Computed values

Crystal & Case & Functional & Remark & Result \\
\hline
dissociation of adsorbed CH$_2$NH into CH$_2$N* and H* on Si-terminated t-MoSi$_2$(112) (tetragonal) & - & r2SCAN+rVV10//rev-vdW-DF2 & the same calculation in rev-vdW-DF2 missed its lab check & activation energy (E$_a$) relative to the adsorbed reactant state 1.35 eV; energy of the activated complex relative to the reactant in the gas phase -0.62 eV \\
reaction Al(iPr-amd)Cl2* → AlCl2* + iPr-amd* on Al-terminated θ-CuAl2(001) & iPr-amd: N,N'-diisopropylacetamidinate & optB88-vdW//rev-vdW-DF2 & the same calculation in rev-vdW-DF2 missed its lab check & activation energy (E$_a$) relative to the adsorbed reactant state 0.85 eV; energy of the activated complex relative to the reactant in the gas phase -0.52 eV \\
reaction Ru(C6H6)(chd)* → Ru(cyclo[CH2CHCHCHCHCH])(C6H6)* + H* on Ru(0001) precovered with 1.3 chd per nm² & 1.59 nm² cell, chd: 1,3-cyclohexadiene & optB88-vdW//rev-vdW-DF2 & the same calculation in rev-vdW-DF2 missed its lab check on clean surfaces' barriers; the search may have missed a lower arrangement of the layer & activation energy (E$_a$) relative to the adsorbed reactant state 0.85 eV; TS energy shift, covered minus clean surface, gas-referenced 0.12 eV \\
BF* → B* + F* on Mo(111) & - & RPBE//rev-vdW-DF2 & - & activation energy (E$_a$) relative to the adsorbed reactant state 0.70 eV \\
elementary step AlF$_2$* → AlF* + F* at the Al/Ni-terminated (110) surface of NiAl & - & r2SCAN+rVV10//rev-vdW-DF2 & the same calculation in rev-vdW-DF2 missed its lab check & activation energy (E$_a$) relative to the adsorbed reactant state 0.95 eV \\
RhCl(CO)(ads) → RhCl(ads) + CO(ads) on mixed-terminated (Al/Rh) RhAl(110) & - & optB88-vdW//rev-vdW-DF2 & the same calculation in rev-vdW-DF2 missed its lab check & activation energy (E$_a$) relative to the adsorbed reactant state 0.89 eV \\
Al(C$_2$H$_5$)Cl(ads) → AlCl(ads) + C$_2$H$_5$(ads) on RuAl(100) with Al termination & - & r2SCAN+rVV10//rev-vdW-DF2 & the same calculation in rev-vdW-DF2 missed its lab check & activation energy (E$_a$) relative to the adsorbed reactant state 0.96 eV \\
the reaction CH3NH2* → CH3NH* + H* on Cu(111) & - & RPBE//rev-vdW-DF2 & - & activation energy (E$_a$) relative to the adsorbed reactant state 1.73 eV; energy of the activated complex relative to the reactant in the gas phase 1.53 eV \\
surface reaction CHNH(ads) → HCN(ads) + H(ads) on ScSi(010) with mixed Sc/Si termination (c < a < b) & - & rev-vdW-DF2 & this method missed its lab check & activation energy (E$_a$) relative to the adsorbed reactant state 1.48 eV \\
reaction Al(CH3CH(CH2)CH3)(N(CH3)2)* → Al(N(CH3)2)* + CH3CH(CH2)CH3* on Al/Sc-terminated Al3Sc(111) & - & rev-vdW-DF2 & this method missed its lab check; the barrier may be too low, as DFT didn't follow the whole path & activation energy (E$_a$) relative to the adsorbed reactant state 1.40 eV \\
dissociation of adsorbed CH$_3$NH into CH$_2$NH* and H* on Si-terminated C54 TiSi$_2$(111) & - & r2SCAN+rVV10//rev-vdW-DF2 & the same calculation in rev-vdW-DF2 missed its lab check & activation energy (E$_a$) relative to the adsorbed reactant state 1.37 eV \\
the reaction BHF* → BF* + H* on Ir(111) & - & r2SCAN+rVV10//rev-vdW-DF2 & the same calculation in rev-vdW-DF2 missed its lab check; the saddle is mainly another motion than the bond's breaking & activation energy (E$_a$) relative to the adsorbed reactant state 0.06 eV \\
H atom transfer from adsorbed CH$_3$C(CH)CH$_2$ to the Si-terminated Mo$_3$Si(110) surface, leaving CH$_3$C(CH)CH* & - & r2SCAN+rVV10//rev-vdW-DF2 & the same calculation in rev-vdW-DF2 missed its lab check & activation energy (E$_a$) relative to the adsorbed reactant state 0.63 eV \\
the reaction SiBrCl* → SiCl* + Br* on Si-terminated TiSi(210) (axes b < c < a) & - & r2SCAN+rVV10//rev-vdW-DF2 & the same calculation in rev-vdW-DF2 missed its lab check & activation energy (E$_a$) relative to the adsorbed reactant state 0.19 eV \\
CH$_3$CHCH$_2$* decomposition to CH$_3$CHCH* + H* over Mo/N-terminated β-Mo$_2$N(001) & - & rev-vdW-DF2 & this method missed its lab check & activation energy (E$_a$) relative to the adsorbed reactant state 0.49 eV; energy of the activated complex relative to the reactant in the gas phase -1.03 eV \\
the reaction OSiO* → SiO* + O* on Ni/Si-terminated NiSi(111) & - & rev-vdW-DF2 & this method missed its lab check; the barrier may be too low, as DFT didn't follow the whole path & activation energy (E$_a$) relative to the adsorbed reactant state 0.41 eV \\
reaction (Cp)* → CHCHCHCHCH* on Si-terminated NiSi2(111) & - & r2SCAN+rVV10//rev-vdW-DF2 & the same calculation in rev-vdW-DF2 missed its lab check & activation energy (E$_a$) relative to the adsorbed reactant state 1.63 eV \\
Si-terminated CoSi$_2$(111): SiCl$_2$OC(CH$_3$)(CHC(CH$_3$)(O))* -> SiClOC(CH$_3$)(CHC(CH$_3$)(O))* + Cl* & - & RPBE//rev-vdW-DF2 & - & activation energy (E$_a$) relative to the adsorbed reactant state 0.11 eV \\
the reaction SiFI* → SiI* + F* on Si-terminated MnP-type RhSi(011) (axes b < a < c) & - & rev-vdW-DF2 & this method missed its lab check & activation energy (E$_a$) relative to the adsorbed reactant state 0.54 eV \\
reaction WH2Cp2* → WHCp2* + H* on W(110) & - & optB88-vdW//rev-vdW-DF2 & the same calculation in rev-vdW-DF2 missed its lab check; the barrier may be far too high, as the path may not begin at the reactant's lowest pose; it probably has a faster way to split & activation energy (E$_a$) relative to the adsorbed reactant state 0.59 eV; energy of the activated complex relative to the reactant in the gas phase -4.21 eV \\
reaction cyclo[C(C)CHCHCHCH]* → CHCHCHC(C)CH* on Ni-terminated δ-Ni2Si(100) (axes b < a < c) & - & RPBE//rev-vdW-DF2 & - & activation energy (E$_a$) relative to the adsorbed reactant state 1.80 eV \\
ZnCl* → Zn* + Cl* on Rh(111) & - & RPBE//rev-vdW-DF2 & - & activation energy (E$_a$) relative to the adsorbed reactant state 0.59 eV \\
AlH$_3$Br* dissociation to AlH$_2$Br* + H* on the (110) face of the γ phase of TiAl, Al-terminated & - & RPBE//rev-vdW-DF2 & a bond is so stretched that an adsorbate may be little more than its pieces & activation energy (E$_a$) relative to the adsorbed reactant state 0.20 eV \\